DFT (r2SCAN) gives tetragonal H3PPd6 (P4mm, #99) an E_form of -0.23 eV/atom.
DFT (r2SCAN) gives ScPtP (Pnma) a density ρ of 9.50 g/cm3, a cohesive energy of 5.72 eV/atom and a Fermi-level density of states of 0.054 per eV per atom.
DFT (r2SCAN) gives tetragonal Ca2Ga2HLiN2 (I4/mmm, #139) a total magnetic moment per atom of 0.00 μB per atom.
DFT (r2SCAN) gives monoclinic titanium tantalum boride TiTaB2 (11-1) (P2_1/m, #11) a WF of 4.73 eV.
When O2Zn (Pa-3) is measured, the density is 5.6 g/cm³ (cubic, X-ray density, Z = 4). hybrid DFT (HSE06) predicts that pyrite-type O2Zn has a theoretical minimum direct energy gap of 4.64 eV and a density ρ of 5.55 g/cm3.
Boltzmann equation in PET-MAD, on a structure that the potential relaxed and DFT didn't gives Tl3AsSe3 (P213) (temperature: 300) a mean relative phonon linewidth at 300 K (BTE, machine-learning potential) of 8.58 %.
DFT (PBEsol) gives Zr3C2N (P-3m1) a resistivity ρ at 300 K of 11.6 micro-ohm cm.
DFT (r2SCAN) gives monoclinic As2I12Mg3 (010) (P2/m, #10) a surface energy of 0.11 J m-2.